Relaxed structures from a DFT study of Al on Si's site at the perfect screw dislocation in SiC (F-43m)

They can include metastable forms and reference structures, such as a clean host or a free molecule. Learned potentials proposed many of the starting structures, and made any amorphous part.

The defect in the dipole's cell (AlC288Si287, charge +1), relaxed in r2SCAN:
576
Lattice="16.3671 -15.1168 1.5399 15.8743 15.1168 -1.5401 0 0 12.3218" pbc="T T T"
Si 23.155 7.875 -0.753
C 10.64 7.19 -0.568
C 21.362 7.273 -0.597
Si 10.641 5.306 -0.517
Si 12.422 7.831 -0.464
Si 19.551 10.427 -0.463
C 14.234 4.708 -0.381
C 19.58 4.765 -0.443
Si 16.006 5.361 -0.378
C 16 7.245 -0.412
Si 17.777 7.895 -0.443
C 12.419 9.714 -0.437
C 17.77 9.78 -0.401
Si 14.192 10.367 -0.367
Si 14.259 2.824 -0.269
C 14.173 12.25 -0.256
Si 15.935 12.911 -0.224
Si 17.881 0.345 -0.023
Si 31.334 0.304 0.019
C 15.88 14.796 -0.028
C 10.926 -0.391 0.053
C 21.482 -0.279 0.076
Si 4.423 0.368 0.069
C 19.789 -2.802 0.327
Si 10.879 -2.279 0.3
C 4.373 2.248 0.3
Si 27.671 2.795 0.34
Si 21.575 -2.185 0.403
C 9.13 -2.989 0.525
C 25.875 2.215 0.46
Si 6.146 2.867 0.506
Si 9.097 -4.816 0.601
C 6.142 4.754 0.586
C 23.399 -5.342 0.673
Si 24.069 5.348 0.688
C 24.064 7.232 0.734
C 7.285 -5.361 0.839
Si 7.937 5.337 0.818
C 7.942 7.229 0.774
Si 25.185 -4.733 0.9
C 22.266 4.758 0.902
Si 9.736 7.83 0.925
C 25.156 -2.785 0.965
Si 22.237 2.898 0.956
Si 20.462 7.909 0.98
C 20.461 9.796 1.03
Si 5.423 -2.136 1.143
C 8.273 -0.462 1.124
C 9.805 2.144 1.078
C 11.551 4.684 1.068
Si 13.329 5.327 1.133
Si 18.678 5.39 1.107
C 13.322 7.212 1.093
C 18.679 7.272 1.08
Si 15.098 7.862 1.129
Si 11.521 10.343 1.088
C 3.651 -2.8 1.199
Si 26.961 -2.222 1.215
C 20.484 2.258 1.213
Si 11.574 2.796 1.181
C 16.907 4.738 1.172
C 15.09 9.747 1.164
Si 16.865 10.399 1.166
C 15.163 2.194 1.309
Si 16.922 2.854 1.283
C 16.838 12.284 1.28
C 26.884 -0.377 1.53
Si 1.752 0.338 1.549
Si 9.948 0.266 1.466
Si 15.226 0.309 1.519
Si 20.51 0.394 1.498
C 13.477 -0.35 1.563
C 5.319 -0.257 1.577
C 18.786 -0.288 1.56
Si 28.651 0.277 1.561
C 15.406 -12.924 1.751
Si 17.173 -12.269 1.773
C 17.093 -2.83 1.778
Si 13.52 -2.236 1.753
Si 18.858 -2.179 1.8
C 28.599 2.167 1.816
Si 3.474 2.873 1.842
C 17.153 -10.381 1.88
Si 13.578 -9.789 1.917
Si 18.929 -9.737 1.943
Si 15.348 -7.256 1.922
C 15.339 -5.367 1.887
Si 17.114 -4.721 1.888
C 11.757 -2.888 1.855
C 11.797 -10.426 1.982
C 13.569 -7.9 1.956
C 18.925 -7.847 1.971
C 20.706 -5.319 2.025
Si 11.766 -4.772 1.96
Si 8.182 -2.248 2.011
Si 9.986 -7.283 2.12
Si 20.708 -7.214 2.069
C 9.986 -5.406 2.121
C 22.501 -2.792 2.075
Si 6.999 0.444 2.108
C 7.053 2.308 2.099
Si 25.018 2.816 2.072
Si 22.498 -4.708 2.157
C 24.97 4.702 2.169
Si 23.158 7.881 2.328
Si 6.378 -4.694 2.442
C 23.187 2.239 2.414
C 8.858 4.696 2.431
C 26.103 -5.402 2.459
C 6.387 -2.794 2.538
Si 8.858 2.804 2.497
Si 21.36 5.39 2.48
C 10.636 7.206 2.511
C 21.365 7.269 2.482
Si 24.3 -2.263 2.569
C 19.579 4.763 2.639
Si 10.643 5.315 2.562
Si 12.42 7.835 2.615
Si 17.775 7.892 2.637
C 12.414 9.719 2.642
Si 19.549 10.421 2.616
C 27.878 -2.896 2.734
C 14.23 4.702 2.699
Si 16.003 5.357 2.703
C 15.998 7.241 2.668
C 17.769 9.776 2.678
Si 14.19 10.369 2.713
Si 2.729 -2.175 2.805
Si 29.643 -2.235 2.841
C 12.48 2.159 2.785
C 17.824 2.226 2.844
Si 14.251 2.816 2.812
Si 19.576 2.888 2.752
C 14.168 12.254 2.825
Si 15.934 12.912 2.858
C 29.606 -0.349 3.042
Si 23.031 0.528 2.958
C 10.734 -0.376 3.138
C 2.632 -0.293 3.056
C 16.13 -0.321 3.086
C 21.417 -0.261 3.108
Si 12.534 0.279 3.05
Si 17.87 0.342 3.055
Si 26.104 0.272 3.133
Si 31.352 0.307 3.083
Si 4.366 0.359 3.141
C 15.875 14.797 3.058
C 18.075 -12.892 3.291
Si 14.5 -12.3 3.324
C 14.422 -2.865 3.309
Si 16.182 -2.209 3.281
C 14.478 -10.41 3.433
Si 16.254 -9.763 3.429
Si 14.44 -4.751 3.419
C 19.772 -2.801 3.409
Si 10.835 -2.252 3.38
C 4.371 2.249 3.381
Si 27.703 2.8 3.417
C 19.827 -10.359 3.491
C 16.246 -7.874 3.463
Si 12.671 -7.283 3.514
Si 18.024 -7.231 3.495
C 12.667 -5.399 3.486
C 18.016 -5.339 3.456
Si 19.794 -4.701 3.521
Si 21.544 -2.172 3.495
C 24.413 -0.462 3.503
C 25.922 2.151 3.518
Si 10.895 -9.802 3.568
Si 21.607 -9.731 3.631
C 10.888 -7.922 3.616
C 21.607 -7.847 3.642
C 9.047 -2.82 3.601
Si 6.135 2.921 3.597
Si 9.066 -4.742 3.678
C 6.138 4.782 3.674
Si 23.4 -7.254 3.801
C 23.405 -5.366 3.754
Si 24.069 5.348 3.766
C 24.061 7.231 3.814
C 7.28 -5.346 3.92
Si 7.94 5.342 3.901
C 7.943 7.229 3.857
Si 25.218 -4.822 3.981
C 22.268 4.746 3.981
Si 9.737 7.825 4.024
C 25.248 -2.987 4.053
Si 22.227 2.884 4.097
C 11.545 4.673 4.148
Si 20.458 7.905 4.058
C 20.454 9.788 4.111
Si 5.424 -2.158 4.221
C 9.785 2.116 4.18
Si 13.326 5.322 4.213
Si 18.676 5.389 4.187
C 13.32 7.208 4.171
C 18.676 7.27 4.16
Si 15.098 7.861 4.208
C 15.091 9.746 4.243
Si 11.521 10.335 4.179
Si 16.866 10.4 4.244
C 3.651 -2.811 4.277
Si 27.009 -2.279 4.287
C 20.472 2.247 4.299
Si 11.564 2.78 4.268
C 16.905 4.737 4.252
C 15.161 2.193 4.387
Si 16.92 2.853 4.363
C 16.843 12.286 4.358
C 13.474 -0.354 4.611
C 27.046 -0.389 4.558
C 5.261 -0.292 4.634
C 18.757 -0.292 4.635
Si 1.754 0.339 4.641
Si 15.219 0.306 4.58
Si 28.748 0.278 4.631
Si 6.981 0.416 4.624
Si 20.487 0.369 4.593
Si 9.902 0.241 4.724
C 15.411 -12.922 4.827
Si 13.514 -2.24 4.821
Si 17.177 -12.269 4.852
C 11.752 -2.895 4.913
C 17.083 -2.834 4.861
Si 18.844 -2.18 4.883
C 28.62 2.163 4.893
Si 3.474 2.873 4.926
C 17.154 -10.382 4.96
Si 13.58 -9.788 4.999
Si 18.929 -9.739 5.023
C 13.568 -7.901 5.039
Si 15.347 -7.257 5.004
C 15.336 -5.369 4.97
Si 11.763 -4.777 5.028
Si 17.11 -4.723 4.971
C 11.798 -10.429 5.067
C 18.923 -7.852 5.051
Si 20.705 -7.223 5.148
C 20.699 -5.333 5.102
C 22.486 -2.832 5.127
Si 9.984 -7.286 5.183
C 9.982 -5.408 5.171
Si 22.487 -4.727 5.228
C 24.393 -0.493 5.179
C 7.043 2.238 5.158
Si 24.977 2.804 5.167
C 24.968 4.694 5.241
Si 8.176 -2.3 5.269
Si 23.155 7.874 5.409
Si 6.368 -4.708 5.53
Si 24.301 -2.326 5.485
C 8.849 4.688 5.511
C 26.105 -5.41 5.571
C 6.369 -2.822 5.64
C 8.266 -0.471 5.61
C 23.16 2.224 5.558
Si 8.838 2.795 5.576
Si 10.641 5.303 5.644
Si 21.354 5.398 5.563
C 10.64 7.186 5.592
C 21.361 7.271 5.558
C 19.576 4.763 5.718
C 15.999 7.245 5.749
Si 12.422 7.827 5.695
Si 17.775 7.896 5.717
C 12.421 9.708 5.721
Si 19.55 10.427 5.696
C 27.877 -2.9 5.832
Si 19.574 2.886 5.835
C 14.234 4.707 5.781
Si 16.005 5.36 5.784
C 17.77 9.781 5.76
Si 14.194 10.364 5.793
Si 2.735 -2.169 5.884
Si 29.643 -2.241 5.931
C 12.498 2.163 5.867
C 17.819 2.226 5.927
Si 14.258 2.823 5.892
C 14.176 12.248 5.904
Si 15.938 12.91 5.937
Si 26.046 0.243 6.038
C 29.603 -0.356 6.145
C 2.664 -0.286 6.141
C 21.369 -0.298 6.144
Si 12.619 0.279 6.13
Si 17.854 0.34 6.133
Si 23.094 0.408 6.141
C 15.885 14.795 6.133
C 10.926 -0.392 6.215
C 16.108 -0.321 6.169
Si 31.35 0.305 6.178
Si 4.424 0.368 6.23
C 18.074 -12.891 6.373
Si 14.512 -12.296 6.405
C 14.41 -2.862 6.39
Si 16.172 -2.209 6.361
C 14.482 -10.41 6.514
Si 16.257 -9.763 6.51
C 16.246 -7.875 6.544
C 18.014 -5.344 6.535
Si 14.433 -4.75 6.499
C 19.766 -2.816 6.483
Si 10.878 -2.28 6.461
Si 21.537 -2.174 6.546
C 4.373 2.248 6.461
Si 27.692 2.782 6.487
C 19.827 -10.358 6.573
Si 10.891 -9.801 6.648
Si 12.666 -7.281 6.595
Si 18.023 -7.233 6.575
C 12.657 -5.394 6.567
Si 19.791 -4.707 6.599
C 25.901 2.117 6.575
Si 21.606 -9.724 6.722
C 10.88 -7.912 6.696
C 21.607 -7.841 6.726
C 9.13 -2.99 6.686
Si 6.146 2.866 6.667
C 6.142 4.752 6.747
C 23.401 -5.353 6.833
Si 9.096 -4.817 6.763
Si 24.067 5.351 6.848
Si 23.402 -7.247 6.883
C 7.941 7.224 6.935
C 24.065 7.234 6.895
C 7.284 -5.362 7
Si 7.936 5.335 6.98
Si 25.192 -4.76 7.066
C 25.177 -2.84 7.13
Si 22.249 2.928 7.136
C 22.26 4.783 7.063
Si 9.737 7.821 7.089
Si 20.46 7.912 7.138
C 9.805 2.144 7.24
C 11.551 4.684 7.23
C 18.678 7.274 7.24
C 20.461 9.799 7.189
Si 11.521 10.334 7.245
Si 5.423 -2.135 7.304
C 8.273 -0.462 7.285
Si 11.574 2.796 7.342
C 16.906 4.739 7.334
Si 13.328 5.327 7.295
Si 18.677 5.393 7.267
C 13.321 7.213 7.256
Si 15.098 7.862 7.29
C 15.089 9.747 7.327
Si 16.864 10.399 7.327
C 3.651 -2.8 7.36
Si 26.969 -2.26 7.364
C 20.487 2.254 7.371
Si 16.92 2.855 7.446
C 16.837 12.283 7.443
C 15.162 2.194 7.472
C 26.872 -0.381 7.598
Si 9.949 0.266 7.628
Si 20.48 0.367 7.628
C 13.476 -0.351 7.728
C 5.319 -0.257 7.738
C 18.755 -0.294 7.715
Si 1.755 0.338 7.71
Si 15.224 0.309 7.684
Si 28.671 0.275 7.703
C 15.411 -12.924 7.911
Si 17.177 -12.268 7.934
C 17.083 -2.835 7.938
Si 13.52 -2.237 7.916
C 17.154 -10.381 8.041
C 15.335 -5.371 8.048
Si 17.109 -4.725 8.048
C 11.757 -2.888 8.018
Si 18.845 -2.183 7.957
C 28.601 2.159 7.972
Si 3.474 2.873 8.004
C 11.792 -10.441 8.142
Si 13.577 -9.795 8.078
Si 18.929 -9.737 8.104
C 13.566 -7.906 8.117
C 18.924 -7.849 8.132
Si 15.345 -7.259 8.083
Si 11.765 -4.772 8.121
Si 20.707 -7.216 8.23
C 20.704 -5.323 8.183
C 22.503 -2.799 8.213
Si 8.183 -2.248 8.172
Si 9.986 -7.283 8.282
C 9.986 -5.406 8.283
Si 22.495 -4.709 8.311
Si 6.999 0.444 8.27
C 7.053 2.308 8.261
Si 24.992 2.809 8.254
C 24.981 4.699 8.317
Si 23.157 7.888 8.487
C 26.106 -5.418 8.624
Si 6.378 -4.692 8.602
Si 23.132 0.45 8.576
C 23.174 2.313 8.621
C 8.857 4.696 8.593
Si 21.357 5.411 8.642
C 21.362 7.285 8.642
C 6.387 -2.793 8.699
Si 24.311 -2.275 8.699
Si 8.858 2.804 8.659
Si 10.643 5.315 8.726
C 10.635 7.205 8.676
C 19.579 4.77 8.796
C 15.998 7.242 8.83
Si 12.419 7.837 8.778
Si 17.775 7.893 8.799
C 12.41 9.722 8.806
C 17.769 9.777 8.84
Si 19.549 10.421 8.777
C 27.88 -2.908 8.884
C 12.481 2.16 8.947
Si 19.58 2.893 8.901
C 14.23 4.703 8.862
Si 16.003 5.358 8.865
Si 14.187 10.37 8.875
Si 2.728 -2.175 8.967
Si 29.641 -2.239 8.999
C 17.827 2.229 9.006
Si 14.251 2.817 8.975
C 14.162 12.255 8.988
Si 15.928 12.912 9.02
C 29.601 -0.354 9.192
C 2.631 -0.294 9.219
C 21.464 -0.25 9.204
Si 12.535 0.28 9.215
Si 17.876 0.346 9.215
Si 31.348 0.305 9.242
C 15.866 14.797 9.219
C 10.735 -0.375 9.3
C 16.137 -0.32 9.256
Si 26.101 0.249 9.264
Si 4.366 0.359 9.303
Si 16.186 -2.209 9.444
C 18.075 -12.892 9.453
Si 14.503 -12.303 9.485
C 14.425 -2.864 9.472
Si 10.837 -2.25 9.541
C 24.418 -0.483 9.494
C 4.371 2.249 9.542
C 14.477 -10.413 9.594
Si 16.254 -9.764 9.59
C 16.244 -7.875 9.624
C 12.668 -5.399 9.647
C 18.016 -5.339 9.615
Si 14.441 -4.751 9.58
C 19.773 -2.801 9.559
Si 21.546 -2.155 9.62
Si 27.7 2.793 9.58
C 19.826 -10.36 9.652
Si 10.898 -9.804 9.728
Si 12.672 -7.283 9.675
Si 18.023 -7.231 9.655
Si 19.795 -4.701 9.678
C 25.926 2.138 9.679
Si 21.606 -9.731 9.792
C 10.891 -7.923 9.776
C 21.605 -7.849 9.802
Si 9.067 -4.739 9.839
C 9.048 -2.817 9.762
Si 6.135 2.922 9.758
C 6.138 4.782 9.835
C 23.4 -5.369 9.911
Si 24.064 5.36 9.92
Si 23.397 -7.255 9.96
C 7.942 7.232 10.019
C 24.063 7.241 9.969
C 7.281 -5.341 10.08
Si 25.213 -4.826 10.14
C 22.261 4.782 10.142
Si 7.94 5.344 10.062
C 25.242 -2.999 10.198
Si 22.254 2.922 10.179
Si 9.735 7.83 10.188
Si 20.458 7.909 10.223
C 9.785 2.117 10.342
C 11.545 4.675 10.31
Si 18.678 5.39 10.348
C 13.32 7.211 10.334
C 18.677 7.271 10.321
C 20.455 9.791 10.274
Si 11.516 10.344 10.345
C 3.651 -2.811 10.439
Si 27.005 -2.289 10.434
Si 5.424 -2.157 10.383
C 20.491 2.273 10.445
Si 11.564 2.782 10.43
C 16.907 4.738 10.414
Si 13.326 5.324 10.375
Si 15.098 7.862 10.369
C 15.09 9.748 10.404
Si 16.866 10.401 10.406
C 15.164 2.194 10.549
Si 16.923 2.855 10.524
C 16.841 12.286 10.519
C 27.05 -0.445 10.641
Si 15.226 0.309 10.746
Si 20.529 0.407 10.663
C 13.479 -0.353 10.775
C 5.261 -0.292 10.795
C 18.807 -0.287 10.805
Si 1.748 0.338 10.802
Si 28.718 0.26 10.789
Si 6.98 0.417 10.785
Si 9.902 0.242 10.886
C 15.406 -12.925 10.99
Si 17.174 -12.27 11.014
C 17.097 -2.827 11.023
Si 13.518 -2.238 10.984
Si 18.866 -2.18 11.043
C 17.153 -10.383 11.121
C 15.34 -5.367 11.131
Si 17.115 -4.72 11.131
C 11.755 -2.892 11.074
C 24.286 -0.512 11.105
C 28.604 2.155 11.06
Si 3.472 2.873 11.087
C 11.798 -10.433 11.227
Si 13.579 -9.79 11.161
Si 18.928 -9.74 11.184
C 13.569 -7.901 11.2
C 18.921 -7.853 11.212
Si 15.348 -7.256 11.165
Si 11.765 -4.774 11.189
Si 9.986 -7.282 11.342
Si 20.703 -7.224 11.308
C 9.985 -5.404 11.331
C 20.695 -5.336 11.261
C 22.474 -2.843 11.281
C 7.043 2.239 11.319
Si 24.99 2.824 11.332
Si 22.481 -4.729 11.383
Si 8.176 -2.299 11.429
C 24.966 4.712 11.389
Si 24.277 -2.306 11.594
C 26.1 -5.404 11.735
Si 6.368 -4.707 11.691
C 23.151 2.281 11.676
Si 8.838 2.796 11.737
C 8.849 4.69 11.671
Si 21.359 5.399 11.723
C 6.369 -2.821 11.801
C 8.266 -0.47 11.771
Si 23.002 0.48 11.771
C 27.865 -2.894 12.001
Si 2.733 -2.17 12.046
C 12.499 2.164 12.027
Si 19.58 2.89 11.986
Si 29.631 -2.238 12.095
C 17.827 2.227 12.085
Al 26.01 0.27 12.198
C 29.584 -0.355 12.311
C 2.661 -0.287 12.302
C 16.129 -0.318 12.33
Si 12.618 0.28 12.29
C 18.072 -12.892 12.535
Si 16.183 -2.206 12.523
Si 14.5 -12.302 12.569
C 14.417 -2.858 12.551
C 14.479 -10.412 12.675
C 19.827 -10.357 12.734
Si 16.255 -9.764 12.671
C 16.247 -7.874 12.705
Si 18.025 -7.23 12.736
C 12.661 -5.391 12.727
C 18.019 -5.338 12.697
Si 14.438 -4.747 12.66
Si 10.893 -9.795 12.809
Si 12.669 -7.277 12.756
Si 19.799 -4.702 12.76
Si 21.606 -9.722 12.883
C 10.882 -7.906 12.856
C 21.608 -7.838 12.887
Si 23.402 -7.241 13.044
